DFT results

Hf2Rh3 [Immm, orthorhombic] (using the V2Rh3 cell parameters) was studied in DFT-PBEsol, where its electronic density of states near the Fermi level (within about 0.2 eV) equals 0.605 states/eV per atom. Within r2SCAN+SOC, ordered Ta0.5Nb0.5Pd2 [Cmmm, orthorhombic] (biaxially strained by +2% in the (001) plane) is found to have an electronic density of states near the Fermi level (within about 0.2 eV) of 0.546 states/eV per atom. Ni3AgCuGa3 [Pmm2, orthorhombic] (biaxially strained by -0.75% in the (100) plane) was studied in SG4, where its electronic density of states near the Fermi level (within about 0.2 eV) equals 0.488 states/eV per atom. WPd2NiGe2 [P-4m2, tetragonal] was studied in DFT-PBEsol, where its electronic density of states near the Fermi level (within about 0.2 eV) equals 1.025 states/eV per atom. Within DFT-PBEsol, IrPd [I41/amd] is found to have an electronic density of states near the Fermi level (within about 0.2 eV) of 1.094 states/eV per atom, an average band velocity magnitude at EF of 4.038 10⁵ m/s, a GH of 133.2 GPa, a polycrystalline Young's modulus (Hill) of 347.6 GPa, a C11 of 425.9 GPa and a C12 of 233.0 GPa. ScSi2 [Cmcm, orthorhombic] (+1.5% shear, axes [010] and [100]) was studied in vdW-DF3-opt2, where its electronic density of states near the Fermi level (within about 0.2 eV) equals 0.389 states/eV per atom. Within DFT-PBEsol, MnTi2S4 [C2/m] (at 2 GPa) is found to have an electronic density of states near the Fermi level (within about 0.2 eV) of 0.639 states/eV per atom, a spin polarization P close to the Fermi level of -45.26 % and a maximum local spin moment of 2.631 Bohr magnetons. V7Si [I4/mmm, tetragonal] was studied in DFT (LDA), where its electronic density of states near the Fermi level (within about 0.2 eV) equals 1.335 states/eV per atom. CdInN [P4/nmm, tetragonal] was studied in DFT-HSE06, where its electronic density of states near the Fermi level (within about 0.2 eV) equals 0.108 states/eV per atom. Nb6FeBi2 [P-62m] was studied in DFT-HSE06, where its electronic density of states near the Fermi level (within about 0.2 eV) equals 0.555 states/eV per atom. MnNiSeS [Pmm2, orthorhombic] (uniaxial strain ε = +1% along [010]) was studied in rev-vdW-DF2, where its electronic density of states near the Fermi level (within about 0.2 eV) equals 0.579 states/eV per atom, its average band velocity magnitude at EF equals 2.913 10⁵ m/s, its ΔE vs. the undeformed cell equals 0.643 meV/atom and its uniaxial stress (+ tensile, − compressive) equals 1.246 GPa. ordered SrPt2Ga1.5Al0.5 [P-4m2, tetragonal] was studied in DFT-r2SCAN, where its electronic density of states near the Fermi level (within about 0.2 eV) equals 0.487 states/eV per atom.